Computed values

amorphous InGaZnO4 (cooled at 270 K/ps), O atom (neighbours In at 2.09 Å (which has 3 O), In at 2.20 Å (5 O), In at 2.30 Å (6 O); 3.23 Å from the defect) at an O vacancy (charge 0; the missing O was bonded to 3 In and 1 Ga; nearest metals In at 1.5 Å, In at 2.1 Å, In at 2.4 Å, Ga at 2.8 Å and In at 3.7 Å) by DFT (r2SCAN) (remark: not checked against measurements; a learned potential made the glass; with the core hole its sign may differ) -> initial-state O 1s binding-energy shift (relative to its element's mean in the defect-free film) -0.49 eV, initial-state O 1s binding-energy shift (relative to the same atom without the defect) -0.45 eV